According to HISS, the As_O defect in low quartz (silica) (net spin 1 μB at charge +2 and 0 μB at charge +1, in a metastable form at charge +2) (remark: the spin is unsure; a lower state was found; this method missed its lab check) has a (2+/+) charge transition level above the VBM of 1.65 eV and a (2+/+) charge transition level below the CBM of 7.32 eV.
At the DD-RSH-CAM level, the Cᵢ defect in hexagonal lanthanum oxide (remark: r2SCAN misplaces the host's 4f levels; a lower state may be missing; a charge may not be stable; the host's gap may be too wide; this method missed its lab check) shows an acceptor ionization energy (0/-) of 4.45 eV, a (0/-) charge transition level below the CBM of 1.84 eV, a (-/2-) charge transition level above the VBM of 4.63 eV and a (-/2-) charge transition level below the CBM of 1.65 eV.
At the HSE06 hybrid DFT level, the In_Zr defect in HZO (space group P1̄) (an ordered alloy) (remark: the host's gap may be too narrow; not checked against measurements) shows a (2+/+) charge transition level above the VBM of 0.59 eV, a (2+/+) charge transition level below the CBM of 4.86 eV, a (+/-) charge transition level above the VBM of 0.92 eV and a (+/-) charge transition level below the CBM of 4.53 eV.
According to dielectric-dependent range-separated hybrid r²SCAN, Ni atom adsorbed on the surface of a freestanding 1T-PtSe₂ monolayer (remark: such values missed their lab check) has an acceptor ionization energy (0/-) of 1.84 eV, a (0/-) charge transition level below the CBM of 0.63 eV and a position of the 0/-1 defect transition level relative to E_vac of -4.60 eV.
According to r2SCAN meta-GGA, the Hᵢ–Hᵢ center in α-alumina (in its lowest form at each charge) (remark: not checked against measurements) has a (2+/0) charge transition level above the VBM of 3.20 eV, a pressure dependence of the (+2/0) level above E_V, d(E_T − E_V)/dP of -11 meV/GPa and a pressure derivative of the (+2/0) level depth below the conduction-band minimum of 61 meV/GPa.
At the HSE06 hybrid DFT level, the Mnᵢ defect in diamond-cubic germanium (space group Fd3̄m) (remark: an unsure finite-size correction; a lower state may be missing; spin-orbit coupling matters here, and is left out; less sure for a partly filled d or f shell; this method missed its lab check) shows a (2+/+) charge transition level above the VBM of 0.47 eV and a (2+/+) charge transition level below the CBM of 0.29 eV.
At the DD-r²SCAN level, the Hᵢ defect in rhombohedral lanthanum aluminate (in its lowest form at each charge) (remark: not checked against measurements) shows a (+/-) charge transition level above the VBM of 4.79 eV.
At the G0W0@r²SCAN + r²SCAN relaxation energies level, the Bi_In defect in bixbyite indium oxide (space group Ia3̄) (on the 24d site with 6 O neighbours at a mean 2.19 Å) (remark: spin-orbit coupling matters here, and is left out; the host's gap may be too narrow; not converged with the cell's size; not checked against measurements) shows a (2+/+) charge transition level above the VBM of 1.64 eV and a (+/0) charge transition level above the VBM of 1.92 eV.
According to dielectric-dependent range-separated hybrid r²SCAN, N on Se's site beside N on Se's site in the same plane in free-standing monolayer 2H-WSe2 (remark: such values missed their lab check) has an acceptor ionization energy (0/-) of 1.25 eV, a (0/-) charge transition level below the CBM of 1.33 eV, a position of the 0/-1 defect transition level relative to E_vac of -4.52 eV, a (-/2-) charge transition level above the VBM of 2.18 eV, a (-/2-) charge transition level below the CBM of 0.39 eV and a position of the -1/-2 defect transition level relative to E_vac of -3.58 eV.
According to r²SCAN with HSE06 band edges + a hydrogenic model with r²SCAN's band mass, the Alᵢ defect in diamond cubic silicon (remark: a lower state may be missing) has a (+/0) charge transition level above the VBM of 1.11 eV and a donor ionization energy (+/0) of 0.03 eV. Experiment gives Si (Fd-3m) a defect level above the valence band of 0.17 eV (for Al, donor, interstitial, after irradiation).
At the DD-r²SCAN level, the Ti_Ge defect in rutile germanium dioxide (net spin 0 μB at charge 0 and 1 μB at charge -1) shows an acceptor ionization energy (0/-) of 4.00 eV and a (0/-) charge transition level below the CBM of 1.00 eV.
At the HSE06 on r²SCAN geometries level, a single Mg impurity atom in fluorosilicate glass (FSG) (SiOF) with 7% F (mean over cells' lowest sites) (remark: not checked against measurements; the glass is a bond-switching model) shows a (2+/0) charge transition level above the VBM of 4.59 eV.